Computed values

1. Co1 Fe2 Pt1 (Pmmm, No. 47): SCAN magnetic moment 2.00 μB/atom
2. Ni3 Sb1 (Fm-3m, No. 225), constrained to the Ni<sub>3</sub>Al lattice: PBE magnetic moment 0.00 μB/atom
3. Co2 Ni1 Pt1 (P3m1, No. 156): PBE magnetic moment 1.11 μB/atom
4. Ba1 Ni1 O3 Sr1 (Imm2, No. 44): PBE magnetic moment 0.02 μB/atom
5. Nb1 O4 V1 (I4<sub>1</sub>md, No. 109), -4.5% [001] uniaxial strain: PBE magnetic moment 0.30 μB/atom
6. Cd2MnO4 (Fmmm), at 7.5 GPa: HSE06 magnetic moment 0.00 μB/atom
7. Ag2 Cu5 Mn3 (P4/mmm, No. 123), (001) in-plane biaxial strain of +0.8%: PBEsol magnetic moment 1.10 μB/atom
8. Ni: PBEsol magnetic moment 0.58 μB/atom [measured: saturation moment per atom = 0.6 μB (bulk value)]